LAK on r2SCAN geometries predicts that an O atom (bonded to 1 In, 1 Ga and 2 Zn; 2.84 Å from the defect) at interstitial H (charge +1; as a hydroxyl; nearest metals Zn at 2.4 Å, Ga at 2.5 Å, Ga at 2.5 Å, In at 2.6 Å and In at 3.0 Å) in amorphous InGaZnO4 of low density (5.53 g/cm³) (remark: such values missed their lab check; a learned potential made the glass) has a C_Q (e²qQ/h) of ¹⁷O of 1.81 MHz.